Compound & Space group & Case & Theory & Remark & Result \\
\hline
gas-phase protolysis Rh(C2H4)2Cp + N2H4 → Rh(NH2NH)(C2H4)2 + CpH & - & - & ωB97X-D3(BJ) & - & Rh-N distance (new bond in the first product) 2.00 Å; Rh-N Mayer bond order (new bond in the first product) 1.22; Hirshfeld charge on the Rh in the first product 0.26 e; H-C distance (new bond in the second product) 1.11 Å; H-C Mayer bond order (new bond in the second product) 0.92 \\
single rhodium atom on free-standing graphene with a C monovacancy under a 6% biaxial tensile strain & - & where it lands & r²SCAN+rVV10 & this method missed its lab check & distance from the sheet's mid-plane 0.86 Å \\
perovskite SrTiO3:Zr (1 Zr_Ti per 4 f.u.) & - & (111) film at -2% biaxial strain, space group P1, pseudocubic axes a ≤ b ≤ c & LDA & not checked against measurements; for one orientation of the dopants; omits the quantum motion that keeps real SrTiO3 non-polar; includes local shifts around the defects & mean polar displacement of Ti along a 0.001 Å; mean polar displacement of Ti along b 0.007 Å; mean polar displacement of Ti along c 0.052 Å \\
baddeleyite-type HfO2 & - & Mo replacing Hf, in its lowest form at each charge & DD-r²SCAN & the supercell may bias an open shell's anisotropy; not checked against measurements & lowest principal value of the elastic dipole (positive if it expands the crystal) (charge 0) -5.3 eV; middle principal value of the elastic dipole (positive if it expands the crystal) (charge 0) -4.5 eV; highest principal value of the elastic dipole (positive if it expands the crystal) (charge 0) -2.2 eV \\
gaseous SO2Br2 & - & name: dibromodioxosulfur & ωB97M-V//ωB97X-D3(BJ) & - & change in the cation's energy on relaxing from the neutral's geometry -0.46 eV; change in the anion's energy on relaxing from the neutral's geometry -1.43 eV \\
4H-CSi & P63mc, no. 186 & Mn replacing Si, 4H polytype, quasi-cubic (k) Si site, charge +1, 2 unpaired electrons, no free-carrier scattering, 1e20 defects/cm³ & PBEsol (partly with r²SCAN force constants) + T-matrix and Boltzmann transport & the same calculation in r2SCAN missed its lab check on dopants that give free carriers; the defect's scattering is probably a little low; leaves out scattering by the defect's spin or reorientation; from a small supercell, whose images affect the defect strongly & mean phonon-defect scattering rate from the force-constant change alone (2 THz) 0.11 ns⁻¹; mean phonon-defect scattering rate from the force-constant change alone (3 THz) 0.55 ns⁻¹; mean phonon-defect scattering rate from the force-constant change alone (4 THz) 1.7 ns⁻¹; mean phonon-defect scattering rate from the force-constant change alone (6 THz) 9.4 ns⁻¹; mean phonon-defect scattering rate from the force-constant change alone (8 THz) 68 ns⁻¹; mean phonon-defect scattering rate from the force-constant change alone (12 THz) 48 ns⁻¹ \\
CH3F adsorbed on Si(100)-(2×1) with one OH and one H per dimer, all OH on the same side of the row & - & coverage 0.85 per nm², intact & r²SCAN+rVV10 & - & net Bader charge on the adsorbate 0.00 e; vacuum level shift on adsorption 0.08 eV \\
Si–O bond cleavage in Si(OSiH3)(OH)F-OSiH3 (a cluster model of SiO2) by HF in aqueous solution & - & 3 further explicit waters, etchant at 1 mol/L, associative path & r²SCAN-D4/SMD//B3LYP-D4 & this method missed its lab check & Gibbs energy barrier at 25 °C (largest rise from the reactants or any minimum reached first) 40.9 kJ/mol; log10 of the Eyring rate per bond in s⁻¹ (25 °C, 1 mol/L of etchant) 5.6 \\
rutile TiO2 with 1 Lu for Ti and 1 Ta for Ti in 8 formula units & - & lowest arrangement found, stress-free, space group Cm, the ideal rutile cell's axes a ≤ b & r²SCAN+rVV10 & this method missed its lab check; the cell is polar, so this may be a frozen ferroelectric's response; undoped rutile TiO2 comes out much too soft & soft-mode frequency along a 31 cm-1; soft-mode frequency along b 31 cm-1; soft-mode frequency along c 87 cm-1; soft-mode share of the ionic permittivity along a 0.48; soft-mode share of the ionic permittivity along b 0.48; soft-mode share of the ionic permittivity along c 0.40 \\
HfSi2 & Cmcm, no. 63 & Si-on-Hf antisite & r²SCAN + dilute-defect thermodynamics with r²SCAN vibrations & not checked against measurements & log10 of the equilibrium concentration per lattice site at 400 °C (stoichiometric crystal) -12.0; log10 of the equilibrium concentration per lattice site at 400 °C (0.2 at.% excess Hf) -20.9; log10 of the equilibrium concentration per lattice site at 400 °C (0.2 at.% excess Si) -7.5 \\
bare TiN(100) & - & (2,4-dimethylpentadienyl)(ethylcyclopentadienyl)ruthenium adsorbed on a full inhibitor layer of acetylacetone (enol) (bound by Hacac → C5H7O2* + ½ H2; 3.4 per nm²), less one molecule per cell,, 1.78 nm² cell & optB88-vdW//r²SCAN+rVV10 & not checked against measurements; its electronic state is in doubt & molecular adsorption energy (negative if bound) -0.76 eV \\
process NbF5(g) + e⁻ → NbF4(g) + F⁺(g) + 2e⁻ & - & - & CCSD(T)//ωB97X-D3(BJ) & not checked against measurements & thermochemical threshold energy at 0 K 22.65 eV \\
a polycrystalline fcc Au interconnect line with a 0.5 nm nonconducting liner & - & trench twice as deep as wide, 295 K, diffuse walls, grains as long as the conductor is wide & PBEsol with spin–orbit coupling + a Boltzmann-Landauer line model & not checked against measurements; some of the line model's inputs missed their lab checks; the grain boundaries' resistance may not be converged; the grain boundaries' resistance may depend on the cell & resistance per length (8 nm wide trench) 1400 Ω/μm; resistance per length (10 nm wide trench) 712 Ω/μm; resistance per length (15 nm wide trench) 219 Ω/μm; resistance per length (20 nm wide trench) 98.7 Ω/μm; resistance per length (50 nm wide trench) 9.29 Ω/μm \\
surface-bound SiBrN(CH3)2 on silicon-terminated Mo3Si(110) & - & - & RPBE//rev-vdW-DF2 & the same calculation in rev-vdW-DF2 missed its lab check & formation energy (against CH4(g), NH3(g), SiH4(g), HBr(g) and H2(g)) 0.78 eV \\
amorphous InGaZnO4 & - & O atom (bonded to 2 In and 1 Ga; 3.86 Å from the defect) at interstitial H (charge +1; as a hydroxyl; nearest metals In at 2.6 Å, In at 2.7 Å, Ga at 3.0 Å, Ga at 3.0 Å and Zn at 3.4 Å) & LAK on r²SCAN geometries & such values missed their lab check; a learned potential made the glass & quadrupole coupling C_Q of ¹⁷O 4.97 MHz \\
hydrogenated a-SiC containing 42 atom % H (Si40C44H60 supercell) & - & reaction Si-C + NH3 → Si-NH2 + H-C of one molecule with one Si-C bond, at one 1.91 Å bond picked for a low transition state and for a low product, with the attacked Si bonded to 1 H and 3 C, and the leaving C to 1 H and 3 Si at angles of 101°, 103° and 131° to the bond & r²SCAN+rVV10 & this method missed its lab check on reaction energies; the glass is a bond-switching model & reaction energy (from the free gas and the empty glass, negative if favourable) -1.15 eV \\